Calculated properties

clean In₂O₃(111) slab with the bixbyite structure, reaction In* + ZrCl4(g) → [1 Zr in In's place, with 1 Cl adsorbed]* + InCl3(g) at a top In atom (originally bonded to 5 O), 1.78 nm² cell
functional: r2SCAN+rVV10
remark: not checked against measurements
reaction energy for the conversion step: -2.03 eV

bare copper(111), TaCl5 adsorbed, 0.88 nm² cell
functional: rev-vdW-DF2//r2SCAN+rVV10
remark: this method missed its lab check on desorption
adsorption energy of the intact molecule, negative when bound: -0.98 eV

clean (110) surface of molybdenum, Cl atom (bonded to Hf, and to 3 Mo of the surface; one of 2 alike) of intact adsorbed HfCp2Cl2, coverage 0.89 per nm²
functional: r2SCAN+rVV10
remark: at best metastable, as a reacted form is lower
Cl-Hf bond distance: 2.69 Å
length of the shortest bond from chlorine to surface molybdenum: 2.51 Å
largest Cl(adsorbate)–Mo(surface) bond distance: 2.92 Å
height above the topmost non-hydrogen atom of the adsorbate-free surface: 2.1 Å

N₂OSi₂, lattice O atom given an initial recoil energy, sinoite structure, axes c < b < a, bonded to 2 Si, 200-atom cell at 0 K, kicked about 3° off the line of one of its bonds, away from that neighbour, 29° from pointing at a bonded neighbour, 99° from the c axis, on a line that passes 0.5 Å from the N atom 2.7 Å ahead, one trajectory after a recoil of 20.6 eV
functional: RPBE on r2SCAN geometries
remark: not checked against measurements
max. PE over trajectory frames (perfect lattice taken as zero): 15.22 eV